## amorphous Ga-Zn-O with Ga:Zn = 2:1, Ga atom (bonded to 4 O; 3.08 Å from the defect) at interstitial H (charge -1; as H on metal; nearest metals Ga at 1.5 Å, Ga at 2.6 Å, Ga at 2.8 Å, Ga at 3.1 Å and Zn at 3.1 Å)
LAK on r²SCAN geometries results
remark: such values missed their lab check; a learned potential made the glass; usually not the lowest form at this charge; includes a lasting rearrangement of the glass
⁷¹Ga C_Q: -12.3 MHz

## a-InGaZnO (In:Ga:Zn = 2:1:3), Ga atom (bonded to 4 O at 1.82 to 1.89 Å) (the lower in coupling of 2 such), pristine, quenched model 3
LAK on r²SCAN geometries results
remark: such values missed their lab check; a learned potential made the glass
⁷¹Ga C_Q: -22.0 MHz

## amorphous Ga2O3, Ga atom (bonded to 4 O; 3.27 Å from the defect) at an O vacancy holding one H (charge +1; as H on metal; the missing O was bonded to 3 Ga; nearest metals Ga at 1.6 Å, Ga at 2.8 Å, Ga at 3.0 Å, Ga at 3.1 Å and Ga at 3.3 Å)
LAK on r²SCAN geometries results
remark: such values missed their lab check; a learned potential made the glass
⁷¹Ga C_Q: 13.1 MHz

## amorphous Ga-Zn-O with Ga:Zn = 5:1, Ga atom (bonded to 4 O at 1.82 to 1.87 Å) (the lower in coupling of 2 such), pristine, quenched model 5
LAK on r²SCAN geometries results
remark: such values missed their lab check; a learned potential made the glass
⁷¹Ga C_Q: 10.3 MHz